Formula, Symmetry, Case, Theory, Remark, Result, experiment
H4Pb2CuO4Br2, P4mm, -, r²SCAN, -, density 5.703 g/cm³; average nearest-neighbor distance ⟨dNN⟩ 1.534 Å; a-axis length 5.941 Å; c-axis lattice parameter 5.822 Å; first-shell ⟨d⟩ at the Br site 2.555 Å, -
Pd5Zn, P4/mmm, -, r²SCAN, -, density 11.27 g/cm³; average nearest-neighbor distance ⟨dNN⟩ 2.683 Å; a-axis length 2.809 Å; c-axis lattice parameter 11.15 Å; average distance from the Zn site to its 12 nearest neighbors 2.672 Å, -
Ba4BiI5, Immm, -, r²SCAN, -, density 4.647 g/cm³; average nearest-neighbor distance ⟨dNN⟩ 3.491 Å; a-axis length 5.237 Å; b-axis length 9.446 Å; c-axis lattice parameter 20.12 Å; average distance from the Bi site to its 6 nearest neighbors 3.525 Å, -
CsLi2AsO4, I-42m, -, HSE06, -, density 3.994 g/cm³; average nearest-neighbor distance ⟨dNN⟩ 1.973 Å; a-axis length 5.563 Å; average distance from the Li site to its 4 nearest neighbors 2.241 Å, -
SrSc2HfO6, P-6m2, -, PBEsol, -, density 5.380 g/cm³; average nearest-neighbor distance ⟨dNN⟩ 2.080 Å; a-axis length 3.578 Å; c-axis lattice parameter 12.59 Å; average distance from the Sc site to its 6 nearest neighbors 2.258 Å, -
L12 TiAl3, -, [110] axis strained uniaxially by -3%, r²SCAN, -, density 3.524 g/cm³; average nearest-neighbor distance ⟨dNN⟩ 2.712 Å; shortest Al nearest-neighbour distance 2.712 Å; longest Al bond length in the first coordination shell 2.808 Å; average transverse strain 0.625 %, unstrained TiAl3 (I4/mmm): density 3.36 g/cm³
CoGeO3, Cmcm, -, r²SCAN, not the ground state, density 6.324 g/cm³; average nearest-neighbor distance ⟨dNN⟩ 1.923 Å; a-axis length 2.840 Å; b-axis length 9.570 Å; c-axis lattice parameter 6.938 Å; average distance from the Co site to its 8 nearest neighbors 2.283 Å, -
Ca2Cu3AlSn4, P-4m2, -, r²SCAN, -, density 5.962 g/cm³; average nearest-neighbor distance ⟨dNN⟩ 2.754 Å; a-axis length 4.315 Å; c-axis lattice parameter 11.56 Å; first-shell ⟨d⟩ at the Sn site 2.681 Å, -
LaNaSeSO8, P3m1, -, r²SCAN, -, density 3.677 g/cm³; average nearest-neighbor distance ⟨dNN⟩ 1.705 Å; a-axis length 5.335 Å, -
ordered In0.5Al0.5N, P3m1, -, PBEsol, -, density 5.459 g/cm³; average nearest-neighbor distance ⟨dNN⟩ 1.972 Å; a-axis length 3.315 Å; c-axis lattice parameter 10.85 Å; average distance from the N site to its 4 nearest neighbors 2.036 Å, -
Pb3Mg2Se2Te3, R3m, -, r²SCAN, -, density 6.894 g/cm³; average nearest-neighbor distance ⟨dNN⟩ 2.999 Å; a-axis length 4.336 Å; c-axis lattice parameter 53.74 Å; average distance from the Mg site to its 6 nearest neighbors 2.961 Å, -
Mg6MnAs2, P3, -, PBEsol, -, density 3.237 g/cm³; average nearest-neighbor distance ⟨dNN⟩ 2.731 Å; a-axis length 7.064 Å; c-axis lattice parameter 8.323 Å, -
MgNb3Ir2NiIn2, Amm2, -, r²SCAN, -, density 10.83 g/cm³; average nearest-neighbor distance ⟨dNN⟩ 2.671 Å; a-axis length 2.974 Å; b-axis length 13.14 Å; c-axis lattice parameter 7.657 Å; average distance from the Nb site to its 13 nearest neighbors 2.931 Å, -
La2AgPtGa4Al8, I4/mmm, -, r²SCAN, -, density 5.814 g/cm³; average nearest-neighbor distance ⟨dNN⟩ 2.616 Å; a-axis length 6.117 Å; c-axis lattice parameter 16.42 Å; average distance from the Ag site to its 8 nearest neighbors 2.625 Å, -
Pt2FePd, Imm2, -, PBEsol, -, density 15.96 g/cm³; average nearest-neighbor distance ⟨dNN⟩ 2.590 Å; a-axis length 2.747 Å; b-axis length 4.572 Å; c-axis lattice parameter 9.156 Å; average distance from the Pd site to its 2 nearest neighbors 2.577 Å, -
NbMo6, Fmmm, -, r²SCAN, -, density 9.958 g/cm³; average nearest-neighbor distance ⟨dNN⟩ 2.721 Å; a-axis length 3.168 Å; b-axis length 4.481 Å; c-axis lattice parameter 31.41 Å; average distance from the Nb site to its 8 nearest neighbors 2.777 Å, -
MgIn2Se4, P-42m, -, HSE06+D3, -, density 4.794 g/cm³; average nearest-neighbor distance ⟨dNN⟩ 2.578 Å; a-axis length 5.783 Å; c-axis lattice parameter 5.901 Å; closest interatomic contact involving indium 2.594 Å, -
K2LiAgBr2Cl2, Pmm2, -, PBEsol, -, density 3.221 g/cm³; average nearest-neighbor distance ⟨dNN⟩ 2.701 Å; a-axis length 4.191 Å; b-axis length 5.306 Å; c-axis lattice parameter 9.825 Å; average distance from the K site to its 14 nearest neighbors 3.729 Å, -
MnCoTiSi2, I-4m2, -, PBEsol, -, density 5.601 g/cm³; average nearest-neighbor distance ⟨dNN⟩ 2.364 Å; a-axis length 3.592 Å; c-axis lattice parameter 10.02 Å; average distance from the Ti site to its 16 nearest neighbors 2.931 Å, -
Sc2CuAgTe4, Ima2, -, HSE06, -, density 6.166 g/cm³; average nearest-neighbor distance ⟨dNN⟩ 2.767 Å; a-axis length 9.608 Å; b-axis length 9.627 Å; c-axis lattice parameter 8.988 Å; average distance from the Cu site to its 4 nearest neighbors 2.697 Å, -
InCl3, Immm, under 2 GPa pressure, rev-vdW-DF2, -, density 3.851 g/cm³; average nearest-neighbor distance ⟨dNN⟩ 2.525 Å; average distance from the In site to its 4 nearest neighbors 2.523 Å, InCl3 (C2/m) at ambient pressure: density 3.46 g/cm³ (298 K)
In6AsN5, P31m, -, r²SCAN, -, density 6.690 g/cm³; average nearest-neighbor distance ⟨dNN⟩ 2.199 Å; a-axis length 6.349 Å; c-axis lattice parameter 5.930 Å; first-shell ⟨d⟩ at the In site 2.184 Å, -
Fe7Al, Fm-3m, -, r²SCAN, -, density 7.143 g/cm³; average nearest-neighbor distance ⟨dNN⟩ 2.580 Å; a-axis length 7.297 Å; average distance from the Fe site to its 12 nearest neighbors 2.580 Å, -
BiAlPAs, Pmm2, -, r²SCAN, -, density 5.237 g/cm³; average nearest-neighbor distance ⟨dNN⟩ 2.564 Å; a-axis length 4.041 Å; b-axis length 4.081 Å; c-axis lattice parameter 13.14 Å; average distance from the Bi site to its 4 nearest neighbors 2.800 Å, -